First-principles data

At the r²SCAN level, magnesium on the aluminum site in Nb<sub>2</sub>AlC MAX phase (space group P6<sub>3</sub>/mmc) (1-in-8 replacement) shows a substitution energy of 1.03 eV.
At the HSE06 level, gallium on the boron site in Ta<sub>2</sub>FeB<sub>2</sub> (tantalum iron boride) (space group P4/mbm) (1-in-12 replacement) shows a substitution energy of 2.82 eV.